DFT results

r2SCAN predicts that La2Pd2In3 in C2/m has an average Bader volume of La of 24.0 Å³, an average Bader volume of Pd of 23.7 Å³ and an average Bader volume of In of 24.5 Å³.
r2SCAN predicts that InRhSc in #189 has an avg. Im ε_inter for λ from 800 to 2500 nm of 30.